Calculations on self-trapped holes (a peroxide at charge +2) in amorphous InGaZnO4 of low density (4.75 g/cm³) (on atoms within a few Å of an O site at the top of the valence band, originally bonded to Zn at 2.00 Å, Zn at 2.07 Å, Zn at 2.18 Å, In at 2.20 Å, Fermi level at the conduction band minimum, against the perfect film) with HISS (remark: a learned potential made the glass; not checked against measurements, and a related check on crystals missed; one site in one model) yield an E_form, charge state +2 of 4.95 eV.
Calculations on CH2C(C)CH2 adsorbed on Al-terminated Al3Ta(110) with rev-vdW-DF2 (remark: this method missed its lab check) yield a formation energy (reference species: CH₄(g), H₂(g)) of 4.46 eV.